surface reaction RuCl2(CO)3(ads) + Zn(ads) → RuCl(CO)3(ads) + ZnCl(ads) on Ru(0001)
functional: harmonic transition-state theory on r2SCAN+rVV10//rev-vdW-DF2
remark: the same calculation in rev-vdW-DF2 missed its lab check on barriers; only an estimate, as no saddle converged
lg(kf/s⁻¹) at 200 °C, site-normalised, unit coverages: 8.4
lg(kf/s⁻¹) at 300 °C, site-normalised, unit coverages: 9.1
lg(kf/s⁻¹) at 400 °C, site-normalised, unit coverages: 9.7
log10(k_rev/s⁻¹) at 300 °C, per site at unit coverages: 5.9